* amorphous oxide of Ga and Zn in the atomic ratio 1:1, O atom (bonded to 1 Ga and 2 Zn; 2.91 Å from the defect) at an O vacancy (charge +2; the missing O was bonded to 2 Ga and 1 Zn; nearest metals Zn at 1.8 Å, Ga at 2.0 Å, Ga at 2.4 Å, Ga at 3.0 Å and Zn at 3.2 Å): r²SCAN (remark: not checked against measurements; a learned potential made the glass; without the cell's charged background, about 0.2 eV higher per unit of positive charge; with the core hole its sign may differ) O 1s binding energy shift without final-state effects, relative to the O average in the defect-free film 0.04 eV, O 1s BE shift (initial state only, same atom, defective minus pristine) 0.12 eV
* a-InGaZnO (In:Ga:Zn = 2:3:1), O atom (bonded to 2 Ga and 1 Zn; 3.00 Å from the defect) at an O vacancy (charge 0; the missing O was bonded to 2 In, 1 Ga and 1 Zn; nearest metals Zn at 1.4 Å, In at 1.8 Å, In at 2.3 Å, Ga at 2.7 Å and Ga at 3.8 Å): r²SCAN (remark: not checked against measurements; a learned potential made the glass; with the core hole its sign may differ) O 1s binding energy shift without final-state effects, relative to the O average in the defect-free film 0.18 eV, O 1s BE shift (initial state only, same atom, defective minus pristine) 0.08 eV
* amorphous In-Ga oxide (In:Ga = 2:1), O atom (bonded to 4 In; 3.77 Å from the defect) (the lower in shift of 2 such) at an O vacancy with one H 4.3 Å away (charge -1; as H on metal; the missing O was bonded to 2 In and 1 Ga; the metals nearest to the vacant site are In at 1.8 Å, In at 2.0 Å, In at 2.2 Å, In at 2.3 Å and In at 3.8 Å): r²SCAN (remark: not checked against measurements; a learned potential made the glass; it may ionize in a larger cell; metals trap two of the electrons, and in HSE06 such forms are almost never as stable as charge +1; without the cell's charged background, about 0.2 eV higher per unit of positive charge; with the core hole its sign may differ) O 1s binding energy shift without final-state effects, relative to the O average in the defect-free film -0.09 eV, O 1s BE shift (initial state only, same atom, defective minus pristine) -0.14 eV
* amorphous oxide of In and Ga in the atomic ratio 1:1, O atom (bonded to 2 In and 1 Ga; 3.32 Å from the defect) at an O vacancy holding one H (charge +1; as H on metal; the missing O was bonded to 1 In and 2 Ga; nearest metals Ga at 1.6 Å, In at 2.1 Å, Ga at 2.1 Å, In at 3.5 Å and Ga at 3.7 Å): r²SCAN (remark: not checked against measurements; a learned potential made the glass; without the cell's charged background, about 0.2 eV higher per unit of positive charge; with the core hole its sign may differ) O 1s binding energy shift without final-state effects, relative to the O average in the defect-free film 0.14 eV, O 1s BE shift (initial state only, same atom, defective minus pristine) 0.01 eV